DFT results

Formula, Symmetry, System, Method, Remark, Result
β-Ga2O3, C2/m, "Li on Ga's site next to a vacancy of O, charge +1, spin 1/2, on the Ga site with 4 O at a mean 1.84 Å and the O site with 3 Ga at a mean 1.91 Å, about C1 symmetry, nucleus: Ga with 6 O at 1.92 to 2.07 Å, 2.03 Å from the atom with the most spin", HSE06, -, ⁶⁹Ga nuclear quadrupole coupling eQV_zz/h -10.8 MHz; EFG asymmetry parameter η 0.87; Voronoi spin population of the atom -0.006 electrons; local s-channel spin population (PAW-sphere projection) -0.003 electrons; p-orbital spin population in the atom's PAW sphere -0.006 electrons
hexagonal GaN, -, "F-As pair (F_i–As_N), charge 0, spin 1/2, about Cs symmetry, nucleus: Ga with 3 N at 1.90 to 1.92 Å and 1 As at 2.31 Å, 2.31 Å from the atom with the most spin", HSE06, this charge is never the stable one, ⁶⁹Ga nuclear quadrupole coupling eQV_zz/h 40.7 MHz; EFG asymmetry parameter η 0.20; Voronoi spin population of the atom 0.125 electrons; local s-channel spin population (PAW-sphere projection) 0.006 electrons; p-orbital spin population in the atom's PAW sphere 0.076 electrons; d contribution to the site's PAW-sphere spin magnetisation 0.020 electrons
α-Al2O3, R-3c, "Ga on Al's site next to a vacancy of Al, charge -1, spin 1, about C1 symmetry, nucleus: Ga with 6 O at 1.81 to 2.19 Å, part of the defect, 6.56 Å from the atom with the most spin", r2SCAN on HSE06 geometries, -, ⁶⁹Ga nuclear quadrupole coupling eQV_zz/h -17.2 MHz; Voronoi spin population of the atom 0.000 electrons
alpha-quartz SiO2, P3221, "Ga on Si's site next to Ge on Si's site, charge 0, spin 1/2, about C1 symmetry, nucleus: Ga with 4 O at 1.75 to 2.01 Å, part of the defect, 2.01 Å from the atom with the most spin", HSE06, "HSE06, which gave the structure, may spread the hole too far", ⁶⁹Ga nuclear quadrupole coupling eQV_zz/h 67.4 MHz; EFG asymmetry parameter η 0.14; Voronoi spin population of the atom -0.008 electrons; local s-channel spin population (PAW-sphere projection) -0.003 electrons; p-orbital spin population in the atom's PAW sphere -0.008 electrons; d contribution to the site's PAW-sphere spin magnetisation -0.001 electrons
InGaZnO4 (indium gallium zinc oxide), No. 10, "Li-Ga pair (Li_Zn–Ga_Zn), Ga and Zn ordered in rows, charge +1, spin 1/2, about C1 symmetry, nucleus: Ga with 5 O at 1.87 to 2.15 Å, part of the defect, 4.14 Å from the atom with the most spin", PBEsol on HSE06 geometries, -, ⁶⁹Ga nuclear quadrupole coupling eQV_zz/h 7.94 MHz; Voronoi spin population of the atom 0.000 electrons